aluminum selenide (No. 156), nanosheet, 2 layers by HSE06+D3(BJ) (remark: doubtful) -> calculated band gap 0.18 eV [experiment: bulk Al2Se3 (defect wurtzite, P63mc): band gap 3.1 eV (300 K)]
TlCu3Se2 (No. 12), (100) surface plane, 13.8 Å film by hybrid DFT (HSE06) -> surface energy 0.38 J/m²
Rb2LiTiCl6 (P-3m1) by HSE12s -> lowest optical phonon at the zone centre (negative if imaginary) -417.3 cm⁻¹
SrMgAgZn (No. 160), (11-20) surface plane, 7.0 Å film by WC -> work function 2.74 eV
Ti6CON (No. 102) by DFT (r2SCAN) -> density 4.862 g/cm³, mean distance to the nearest neighbour 2.071 Å, lattice constant a 4.961 Å, lattice constant c 9.138 Å, mean distance from C to its 6 nearest neighbours 2.093 Å, mean distance from O to its 6 nearest neighbours 2.092 Å
Hf3TaNb2C6 (C2/m), (010) surface, 14.4 Å film by PET-MAD-S 1.6 (machine-learned potential) -> surface energy 3.63 J/m²
In4Al2P3SbAs2 (No. 146) by DFT (r2SCAN) -> hole mass (harmonic mean over directions) 0.192 m_e, energy of mixing from In4Al2P3As3 and In4Al2P3Sb3 in the R3 structure 6.701 meV/atom
Mo3Se3STe2 (No. 8) by r2SCAN+rVV10 -> calculated band gap 0.87 eV